Computed values

tetragonal Y₂MgZn₄Al₃ (P4̄m2) by r²SCAN -> N(EF) 0.33 per eV per atom
HfPd5 (Cmmm) by r²SCAN -> N(EF) 0.29 per eV per atom
trigonal Rb₃KZn₂F₉ (P3̄m1) by r²SCAN -> N(EF) 0.27 per eV per atom
Ir2InGa2 (I4/mmm) by r²SCAN -> N(EF) 0.21 per eV per atom
rhombohedral Ba₇Ta₂Nb₄O₂₁ (R3̄m) by r²SCAN -> N(EF) 0.14 per eV per atom
orthorhombic Nb₂VRu₃ (Pmma) by r²SCAN -> N(EF) 0.68 per eV per atom
hexagonal Sc₄ZnC₂S (P6̄m2) by r²SCAN -> N(EF) 0.18 per eV per atom
orthorhombic W₃Al (Cmcm) by r²SCAN -> N(EF) 0.25 per eV per atom